Simulation summary

RuAl2 (No. 225)
functional: PBEsol
B0: 135 GPa

CdMn2O4 (No. 74)
functional: MS1
magnetic moment per atom: 0.3 μB per atom

stannite Cu2ZnGeSe4 (No. 121), +2.25% (110) biaxial strain
functional: PBE0-1/3
strain energy Es: 8.426 meV/atom
average in-plane stress (σxx + σyy)/2 (tensile > 0): 2.678 GPa

Pd4In3 (No. 148), +2.25% axial strain along [1-100] at fixed cross-section
functional: HSE12s
density of states within about 0.4 eV of the Fermi energy: 0.283 states/eV per atom